Calculated properties

hybrid DFT (HSE06) run on Mg6SeTe5 in P3m1, bismuth replacing tellurium (Bi_Te) (site 2 of 5), 5% Bi doping finished: computed widest band gap in the vicinity of the Fermi level = 1.408 eV, computed HOMO-LUMO gap = 0.000 eV, total magnetic moment per cell = 1 μB, largest local spin magnetic moment μ_spin = 0.354 μB
PET-OMAD-S (machine-learned potential) run on PbS2 in I4/mcm, P substituting for S, 1 in 16 finished: substitution energy = 0.7 eV
PET-OMat-S (machine-learned potential) run on GeMg4Si (11-20) in R-3m, film 9.0 angstroms in thickness finished: surface energy σ = 0.7 J/m²
DFT (r2SCAN) run on VSnO4 (vanadium tin oxide) in I4_1md finished: magnetization M = 0.2 μB per atom
DFT (r2SCAN) run on InAs, (110) film, about 11 Å thick, with Sb for the outermost As finished: ionization energy = 4.7 eV
DFT (r2SCAN) run on Ta2F in Fmmm, neutral Ta vacancy, 36-atom cell finished: average DOS within approximately ±0.4 eV of the Fermi level = 0.557 states/eV per atom
PET-OMat-S (machine-learned potential) run on Lu-Ni-Zn-In compound LuNiZnIn in F-43m finished: average volume per atom = 18 Å^3/atom
SevenNet-0 (machine-learned potential) run on GeN8Si5 in I-4, gallium replacing silicon (Ga_Si) (site 2 of 2), 1/10 substitution finished: substitution energy = 2.4 eV
DFT (PBEsol) run on Li-Au-Cu-In compound LiAuCuIn in F-43m, neutral gold antisite on the indium site (Au_In), 32-atom cell, chemical potentials of the pure elements (remark: doubtful) finished: formation energy E_f = -0.1 eV
DFT (PBEsol) run on PtSn3P2 in P1 finished: average DOS within approximately ±0.4 eV of the Fermi level = 0.181 states/eV per atom
DFT (r2SCAN) run on AlIn3Se4 (aluminum indium selenide), tin replacing indium (Sn_In) (site 2 of 3) in a sheet, 1/9 substitution (remark: doubtful) finished: ionization energy = 4.9 eV
DFT (PBE) run on Hf2ZrSnO8 (hafnium zirconium tin oxide) in Cm finished: G_Hill = 44.07 GPa, E_VRH = 121.6 GPa, highest zone-center phonon frequency of the computed cell = 734.2 1/cm, energy of mixing ΔE_mix (reference states: HfZrO4 and HfSnO4, both in space group C2/m) = 3.367 meV per atom, ν_VRH = 0.379, longitudinal acoustic velocity (polycrystalline average) = 5.828 km/s